Calculated properties

With scalar-relativistic CCSD(T), we obtain for an isolated pair of neutral V and Tl atoms (lowest electronic state found, relative to the separate atoms) (remark: not checked against measurements; lacks spin-orbit coupling, which matters here) an interatomic potential energy U(r) at r = 1 Å of 182.2 eV, an interatomic potential energy U(r) at r = 1.1 Å of 120.6 eV, an interatomic potential energy U(r) at r = 1.2 Å of 81.11 eV, an interatomic potential energy U(r) at r = 1.3 Å of 54.92 eV, an interatomic potential energy U(r) at r = 1.4 Å of 37.16 eV and an interatomic potential energy U(r) at r = 1.5 Å of 25.10 eV.
Calculations on the initial uptake of tricarbonyl(trimethylenemethane)ruthenium after the inhibitor (dimethylamino)trimethylsilane (100 Pa; a layer with a one-molecule gap in each cell wherever it stays) on Si0.5Ge0.5(100)-(2×1), with one H on each dimer atom versus amorphous SiO2 with 4.1 OH per nm² (precursor partial pressure 10 Pa) with transition-state theory on optB88-vdW//r2SCAN+rVV10 (no better than guessing on published processes) (remark: r2SCAN+rVV10 missed its lab check on sticking probabilities; first steps on ideal surfaces, not a film's selectivity; one patch of a glass that a learned potential made; the limits are for a further step that takes 1 s or no time; the reference surface relaxed to a lower form; the slab has a lower form; this approach missed its lab check on selectivity; uptake on H-terminated SiGe is rough; uptake on SiO2 is rough) yield a lower limit of log10 of the uptake-rate selectivity for H-terminated SiGe over SiO2 at 250 °C of -0.1 and an upper bound on the base-10 logarithm of the ratio of the uptake rate on hydrogen-passivated SiGe to that on SiO2 at 250 °C of 2.0.